Computed values

Q: What does r2SCAN+U give for TlCaPuBr6 in P-31c, trigonal?
A: The theoretical electronic band gap is 1.99 eV.

Task: estimate the HSE06 result for CsPuGeTe3 in P2_1/m, monoclinic.
Answer: theoretical electronic band gap 1.05 eV

Q: What does r2SCAN+rVV10 give for CsCu2TcCl8 in C2/m, monoclinic?
A: The theoretical electronic band gap is 0.00 eV.

Q: What does HSE06 give for HfZr2Cu4Si4 in Immm, orthorhombic?
A: The theoretical electronic band gap is 0.00 eV.

Q: What does HSE06 give for CrPSe in P2_13, cubic?
A: The theoretical electronic band gap is 1.84 eV.

Q: What does HSE06 give for Cu7P12S9Cl7 in P6_3mc, hexagonal?
A: The theoretical electronic band gap is 2.69 eV.

Q: What does HSE06 give for Tl3YNp2Se6 in C2/m, monoclinic?
A: The theoretical electronic band gap is 1.74 eV.

Q: What does r2SCAN+rVV10 give for W2MoTe2Se4 in P3m1, trigonal?
A: The theoretical electronic band gap is 0.52 eV.

Task: estimate the HSE06 result for SrFe3(PO4)3 in Imma, orthorhombic.
Answer: theoretical electronic band gap 1.41 eV

Task: estimate the r2SCAN result for Hf2Zr2Al3 in P6/mmm, hexagonal.
Answer: theoretical electronic band gap 0.00 eV

Q: What does HSE06 give for Ba2V2O5 in P4/mmm, tetragonal?
A: The theoretical electronic band gap is 0.20 eV.

Task: estimate the HSE06 result for Ca2AcUS6 in R3, rhombohedral.
Answer: theoretical electronic band gap 2.76 eV

Q: What does HSE06 give for Gd2C2BrCl in Cm, monoclinic?
A: The theoretical electronic band gap is 0.00 eV.

Task: estimate the r2SCAN+rVV10 result for La6MnSb2 in P-62m, hexagonal.
Answer: theoretical electronic band gap 0.00 eV

Task: estimate the r2SCAN result for RbEu2F7 in Cmmm, orthorhombic.
Answer: theoretical electronic band gap 0.83 eV

Q: What does HSE06 give for SrHf4(PO4)6 in R-3, rhombohedral?
A: The theoretical electronic band gap is 7.06 eV.

Q: What does HSE06 give for K4YAc3O8 in R-3m, rhombohedral?
A: The theoretical electronic band gap is 4.44 eV.

Task: estimate the HSE06 result for C16H32CuN14O6 in P-1, triclinic.
Answer: theoretical electronic band gap 4.07 eV

Task: estimate the HSE06 result for K2TeSe2 in Cmc2_1, orthorhombic.
Answer: theoretical electronic band gap 1.28 eV

Task: estimate the HSE06 result for Rb2ZnGe2O6 in C222_1, orthorhombic.
Answer: theoretical electronic band gap 4.80 eV

Task: estimate the r2SCAN result for CaMgGa3 in Cmcm, orthorhombic.
Answer: theoretical electronic band gap 0.00 eV

Q: What does HSE06 give for Na3SrB5O10 in P-1?
A: The theoretical electronic band gap is 6.42 eV.

Task: estimate the r2SCAN result for Ni8ZnP2 in P-1.
Answer: theoretical electronic band gap 0.00 eV

Q: What does HSE06 give for SrCaH4 in Pnma, orthorhombic?
A: The theoretical electronic band gap is 4.06 eV.